DFT results

Compound, System, Functional, Remark, Thermodynamic charge-state transition energy (+3/+2) measured from the valence band top of amorphous In2O3 [eV]
In-site Si near the a-HfO2/a-In2O3 interface, "depth in a-In2O3 = 3.1 Å, relative to interface 1", TASK, one site in one model; a metastable level in HSE06; the glass itself may hold the carrier; includes a wider rearrangement of the stack; the same calculation in HSE06 missed its lab check, 1.10